Computed values

Task: estimate the optB88-vdW//r²SCAN+rVV10 result for the reaction Hf(NMe2)4 → HfC8H24N4(H)* (in which the surface's O-H bond parts, with what it took from the surface in brackets; Hf(NMe2)4 = tetrakis(dimethylamido)hafnium) at a full inhibitor layer of imidazole (bound by imidazole + OH* → C3H3N2* + H2O; 3.3 per nm²) on amorphous HfO2 with 6.7 OH per 100 Å² of surface (surface cell area 1.19 nm²) (remark: not checked against measurements; from a constrained structure, not a true saddle; one patch of a glass that a learned potential made; the true top may be higher).
Answer: ΔE‡ relative to the separated reactants -1.39 eV

Task: estimate the optB88-vdW//r²SCAN+rVV10 result for the reaction Ru(tmm)(CO)3 → Ru(tmm)(CO)2* + CO* (Ru(tmm)(CO)3 = tricarbonyl(trimethylenemethane)ruthenium) at a full inhibitor layer of FC6H4NH2 (bound by FC6H4NH2 → C6H5NF* + ½ H2; 2.5 per nm²) on clean Ru(0001) surface (surface cell area 1.57 nm²) (remark: not checked against measurements; from a constrained structure, not a true saddle; the inhibitors move aside, over an unknown barrier; the top may be a constrained point on the way into the layer).
Answer: ΔE‡ relative to the separated reactants 0.75 eV and change in transition-state energy due to the inhibitor (inhibited − uninhibited, most favorable site on each) 3.90 eV

Task: estimate the r²SCAN+rVV10 result for the reaction Mo(CO)6 → Mo(CO)5* + CO* at a full inhibitor layer of acetylacetone (enol) (bound by Hacac → C5H7O2* + ½ H2; 3.4 per nm²) on clean TiN(100) (surface cell area 1.78 nm²) (remark: not checked against measurements).
Answer: ΔE‡ relative to the separated reactants 1.22 eV, change in transition-state energy due to the inhibitor (inhibited − uninhibited, most favorable site on each) 2.30 eV and ΔE, separated reactants → adsorbed products 1.02 eV